orthorhombic BaF2 (Pnma), holes
functional: HSE06 + SOC
remark: The holes are so heavy that they may hop rather than move in bands, which the calculation assumes
Seebeck coefficient at 900 K and a carrier concentration of 1e+18 cm⁻³: 898 μV K⁻¹
Seebeck coefficient at 900 K and a carrier concentration of 1e+19 cm⁻³: 700 μV K⁻¹
Seebeck coefficient at 900 K and a carrier concentration of 1e+20 cm⁻³: 502 μV K⁻¹
Seebeck coefficient at 900 K and a carrier concentration of 1e+21 cm⁻³: 305 μV K⁻¹

alumotantite (AlTaO$_{4}$), electron transport
functional: r2SCAN + SOC
Seebeck coefficient at 900 K and a carrier concentration of 1e+18 cm⁻³: -744 μV K⁻¹
Seebeck coefficient at 900 K and a carrier concentration of 1e+19 cm⁻³: -545 μV K⁻¹
Seebeck coefficient at 900 K and a carrier concentration of 1e+20 cm⁻³: -348 μV K⁻¹
Seebeck coefficient at 900 K and a carrier concentration of 1e+21 cm⁻³: -157 μV K⁻¹

příbramite (CuSbSe$_{2}$) (Pnma), holes
functional: r2SCAN + SOC
remark: The undoped crystal's own electrons and holes change the coefficient by 10 μV/K or more up to 10¹⁸ per cm³ at 600 K and up to 10²⁰ at 900 K, and the second set's often at heavier doping and lower temperature too. Those values, of which some even have their sign reversed, hang on the gap, and on giving electrons and holes the same relaxation time. r2SCAN usually makes a gap too narrow. HSE06 gives these bands a gap of 1.14 eV
Seebeck coefficient at 900 K and a carrier concentration of 1e+18 cm⁻³: -253 μV K⁻¹
Seebeck coefficient at 900 K and a carrier concentration of 1e+19 cm⁻³: 69 μV K⁻¹
Seebeck coefficient at 900 K and a carrier concentration of 1e+20 cm⁻³: 360 μV K⁻¹
Seebeck coefficient at 900 K and a carrier concentration of 1e+21 cm⁻³: 184 μV K⁻¹

ScP$_{3}$O$_{9}$ (Cc), electron transport
functional: HSE06 + SOC
remark: The electrons are so heavy that they may hop rather than move in bands, which the calculation assumes
Seebeck coefficient at 900 K and a carrier concentration of 1e+18 cm⁻³: -813 μV K⁻¹
Seebeck coefficient at 900 K and a carrier concentration of 1e+19 cm⁻³: -614 μV K⁻¹
Seebeck coefficient at 900 K and a carrier concentration of 1e+20 cm⁻³: -416 μV K⁻¹
Seebeck coefficient at 900 K and a carrier concentration of 1e+21 cm⁻³: -218 μV K⁻¹

double perovskite La$_{2}$MgGeO$_{6}$, electron transport
functional: r2SCAN + SOC
Seebeck coefficient at 900 K and a carrier concentration of 1e+18 cm⁻³: -799 μV K⁻¹
Seebeck coefficient at 900 K and a carrier concentration of 1e+19 cm⁻³: -601 μV K⁻¹
Seebeck coefficient at 900 K and a carrier concentration of 1e+20 cm⁻³: -403 μV K⁻¹
Seebeck coefficient at 900 K and a carrier concentration of 1e+21 cm⁻³: -211 μV K⁻¹

In$_{2}$GeTe (I$\bar{4}$2d), holes
functional: HSE06 + SOC
Seebeck coefficient at 900 K and a carrier concentration of 1e+18 cm⁻³: -56 μV K⁻¹
Seebeck coefficient at 900 K and a carrier concentration of 1e+19 cm⁻³: 366 μV K⁻¹
Seebeck coefficient at 900 K and a carrier concentration of 1e+20 cm⁻³: 228 μV K⁻¹
Seebeck coefficient at 900 K and a carrier concentration of 1e+21 cm⁻³: 95 μV K⁻¹

InAsSe$_{3}$ (Cmc2$_{1}$), holes
functional: HSE06 + SOC
Seebeck coefficient at 900 K and a carrier concentration of 1e+18 cm⁻³: 684 μV K⁻¹
Seebeck coefficient at 900 K and a carrier concentration of 1e+19 cm⁻³: 500 μV K⁻¹
Seebeck coefficient at 900 K and a carrier concentration of 1e+20 cm⁻³: 307 μV K⁻¹
Seebeck coefficient at 900 K and a carrier concentration of 1e+21 cm⁻³: 127 μV K⁻¹

SrZnO$_{2}$ (Pna2$_{1}$), electron transport
functional: r2SCAN + SOC
Seebeck coefficient at 900 K and a carrier concentration of 1e+18 cm⁻³: -506 μV K⁻¹
Seebeck coefficient at 900 K and a carrier concentration of 1e+19 cm⁻³: -310 μV K⁻¹
Seebeck coefficient at 900 K and a carrier concentration of 1e+20 cm⁻³: -134 μV K⁻¹

SrCuSbOSe2 (P21/m), electrons
functional: r2SCAN + SOC
remark: The undoped crystal's own electrons and holes change the coefficient by 10 μV/K or more up to 10¹⁸ per cm³ at 900 K, and the second set's often at heavier doping and lower temperature too. Those values hang on the gap, and on giving electrons and holes the same relaxation time. r2SCAN usually makes a gap too narrow. HSE06 gives these bands a gap of 1.78 eV
Seebeck coefficient at 900 K and a carrier concentration of 1e+18 cm⁻³: -616 μV K⁻¹
Seebeck coefficient at 900 K and a carrier concentration of 1e+19 cm⁻³: -432 μV K⁻¹
Seebeck coefficient at 900 K and a carrier concentration of 1e+20 cm⁻³: -237 μV K⁻¹
Seebeck coefficient at 900 K and a carrier concentration of 1e+21 cm⁻³: -74 μV K⁻¹

Ba2Ca3Bi4 (P21/c), holes
functional: HSE06 + SOC
Seebeck coefficient at 900 K and a carrier concentration of 1e+18 cm⁻³: 142 μV K⁻¹
Seebeck coefficient at 900 K and a carrier concentration of 1e+19 cm⁻³: 170 μV K⁻¹
Seebeck coefficient at 900 K and a carrier concentration of 1e+20 cm⁻³: 184 μV K⁻¹
Seebeck coefficient at 900 K and a carrier concentration of 1e+21 cm⁻³: 42 μV K⁻¹

BaCu$_{2}$O$_{2}$ (I4$_{1}$/amd), electron transport
functional: HSE06 + SOC
Seebeck coefficient at 900 K and a carrier concentration of 1e+18 cm⁻³: -525 μV K⁻¹
Seebeck coefficient at 900 K and a carrier concentration of 1e+19 cm⁻³: -329 μV K⁻¹
Seebeck coefficient at 900 K and a carrier concentration of 1e+20 cm⁻³: -149 μV K⁻¹

RuP$_{3}$ (P$\bar{1}$), holes
functional: r2SCAN + SOC
remark: The undoped crystal's own electrons and holes change the coefficient by 10 μV/K or more up to 10¹⁸ per cm³ at 900 K, and the second set's often at heavier doping and lower temperature too. Those values hang on the gap, and on giving electrons and holes the same relaxation time. r2SCAN usually makes a gap too narrow. HSE06 gives these bands a gap of 1.91 eV
Seebeck coefficient at 900 K and a carrier concentration of 1e+18 cm⁻³: 548 μV K⁻¹
Seebeck coefficient at 900 K and a carrier concentration of 1e+19 cm⁻³: 567 μV K⁻¹
Seebeck coefficient at 900 K and a carrier concentration of 1e+20 cm⁻³: 372 μV K⁻¹
Seebeck coefficient at 900 K and a carrier concentration of 1e+21 cm⁻³: 184 μV K⁻¹

InGa$_{7}$Sb$_{8}$ (F$\bar{4}$3m), electron transport
functional: r2SCAN + SOC
remark: The undoped crystal's own electrons and holes change the coefficient by 10 μV/K or more up to 10¹⁸ per cm³ at 600 K and up to 10¹⁹ at 900 K, and the second set's often at heavier doping and lower temperature too. Those values hang on the gap, and on giving electrons and holes the same relaxation time. r2SCAN usually makes a gap too narrow. HSE06 gives these bands a gap of 0.42 eV
Seebeck coefficient at 900 K and a carrier concentration of 1e+18 cm⁻³: -130 μV K⁻¹
Seebeck coefficient at 900 K and a carrier concentration of 1e+19 cm⁻³: -219 μV K⁻¹
Seebeck coefficient at 900 K and a carrier concentration of 1e+20 cm⁻³: -177 μV K⁻¹

beta-Hg(IO$_{3}$)$_{2}$, electron transport
functional: HSE06 + SOC
Seebeck coefficient at 900 K and a carrier concentration of 1e+18 cm⁻³: -723 μV K⁻¹
Seebeck coefficient at 900 K and a carrier concentration of 1e+19 cm⁻³: -525 μV K⁻¹
Seebeck coefficient at 900 K and a carrier concentration of 1e+20 cm⁻³: -329 μV K⁻¹
Seebeck coefficient at 900 K and a carrier concentration of 1e+21 cm⁻³: -145 μV K⁻¹

PaCl5 (C2/c), holes
functional: HSE06 + SOC
Seebeck coefficient at 900 K and a carrier concentration of 1e+18 cm⁻³: 776 μV K⁻¹
Seebeck coefficient at 900 K and a carrier concentration of 1e+19 cm⁻³: 578 μV K⁻¹
Seebeck coefficient at 900 K and a carrier concentration of 1e+20 cm⁻³: 381 μV K⁻¹
Seebeck coefficient at 900 K and a carrier concentration of 1e+21 cm⁻³: 193 μV K⁻¹

tolovkite (IrSbS) (P2$_{1}$3), electron transport
functional: HSE06 + SOC
Seebeck coefficient at 900 K and a carrier concentration of 1e+18 cm⁻³: -810 μV K⁻¹
Seebeck coefficient at 900 K and a carrier concentration of 1e+19 cm⁻³: -612 μV K⁻¹
Seebeck coefficient at 900 K and a carrier concentration of 1e+20 cm⁻³: -414 μV K⁻¹
Seebeck coefficient at 900 K and a carrier concentration of 1e+21 cm⁻³: -221 μV K⁻¹

Ba$_{2}$Mg(BO$_{3}$)$_{2}$ (R$\bar{3}$m), holes
functional: HSE06 + SOC
Seebeck coefficient at 900 K and a carrier concentration of 1e+18 cm⁻³: 733 μV K⁻¹
Seebeck coefficient at 900 K and a carrier concentration of 1e+19 cm⁻³: 535 μV K⁻¹
Seebeck coefficient at 900 K and a carrier concentration of 1e+20 cm⁻³: 340 μV K⁻¹
Seebeck coefficient at 900 K and a carrier concentration of 1e+21 cm⁻³: 165 μV K⁻¹

In$_{4}$S$_{3}$ (Pnnm), electron transport
functional: r2SCAN + SOC
remark: The undoped crystal's own electrons and holes change the coefficient by 10 μV/K or more up to 10¹⁸ per cm³ at 900 K, and the second set's often at heavier doping and lower temperature too. Those values hang on the gap, and on giving electrons and holes the same relaxation time. r2SCAN usually makes a gap too narrow. HSE06 gives these bands a gap of 1.03 eV
Seebeck coefficient at 900 K and a carrier concentration of 1e+18 cm⁻³: -458 μV K⁻¹
Seebeck coefficient at 900 K and a carrier concentration of 1e+19 cm⁻³: -311 μV K⁻¹
Seebeck coefficient at 900 K and a carrier concentration of 1e+20 cm⁻³: -163 μV K⁻¹

Ag$_{2}$S (P2$_{1}$2$_{1}$2$_{1}$), electron transport
functional: r2SCAN + SOC
remark: The undoped crystal's own electrons and holes change the coefficient by 10 μV/K or more up to 10¹⁹ per cm³ at 300 K, up to 10¹⁹ at 600 K and up to 10²⁰ at 900 K, and the second set's often at heavier doping and lower temperature too. Those values hang on the overlap, and on giving electrons and holes the same relaxation time. r2SCAN can close a real gap. HSE06 gives these bands a gap of 0.11 eV
Seebeck coefficient at 900 K and a carrier concentration of 1e+18 cm⁻³: -53 μV K⁻¹
Seebeck coefficient at 900 K and a carrier concentration of 1e+19 cm⁻³: -59 μV K⁻¹
Seebeck coefficient at 900 K and a carrier concentration of 1e+20 cm⁻³: -84 μV K⁻¹

CsTeF$_{5}$ (Pnma), electron transport
functional: HSE06 + SOC
Seebeck coefficient at 900 K and a carrier concentration of 1e+18 cm⁻³: -644 μV K⁻¹
Seebeck coefficient at 900 K and a carrier concentration of 1e+19 cm⁻³: -446 μV K⁻¹
Seebeck coefficient at 900 K and a carrier concentration of 1e+20 cm⁻³: -253 μV K⁻¹
Seebeck coefficient at 900 K and a carrier concentration of 1e+21 cm⁻³: -82 μV K⁻¹

anhydrite (CaSO$_{4}$), holes
functional: r2SCAN + SOC
Seebeck coefficient at 900 K and a carrier concentration of 1e+18 cm⁻³: 860 μV K⁻¹
Seebeck coefficient at 900 K and a carrier concentration of 1e+19 cm⁻³: 661 μV K⁻¹
Seebeck coefficient at 900 K and a carrier concentration of 1e+20 cm⁻³: 463 μV K⁻¹
Seebeck coefficient at 900 K and a carrier concentration of 1e+21 cm⁻³: 268 μV K⁻¹

NiPt2Se6 (C2/m), holes
functional: HSE06 + SOC
Seebeck coefficient at 900 K and a carrier concentration of 1e+18 cm⁻³: -88 μV K⁻¹
Seebeck coefficient at 900 K and a carrier concentration of 1e+19 cm⁻³: -79 μV K⁻¹
Seebeck coefficient at 900 K and a carrier concentration of 1e+20 cm⁻³: 13 μV K⁻¹
Seebeck coefficient at 900 K and a carrier concentration of 1e+21 cm⁻³: 68 μV K⁻¹

clinopyroxene ZnSiO3 (C2/c), electrons
functional: HSE06 + SOC
Seebeck coefficient at 900 K and a carrier concentration of 1e+18 cm⁻³: -526 μV K⁻¹
Seebeck coefficient at 900 K and a carrier concentration of 1e+19 cm⁻³: -330 μV K⁻¹
Seebeck coefficient at 900 K and a carrier concentration of 1e+20 cm⁻³: -149 μV K⁻¹

C$_{10}$H$_{26}$O$_{6}$P$_{2}$Sn (P$\bar{1}$), electron transport
functional: r2SCAN + SOC
Seebeck coefficient at 900 K and a carrier concentration of 1e+18 cm⁻³: -743 μV K⁻¹
Seebeck coefficient at 900 K and a carrier concentration of 1e+19 cm⁻³: -545 μV K⁻¹
Seebeck coefficient at 900 K and a carrier concentration of 1e+20 cm⁻³: -346 μV K⁻¹
Seebeck coefficient at 900 K and a carrier concentration of 1e+21 cm⁻³: -142 μV K⁻¹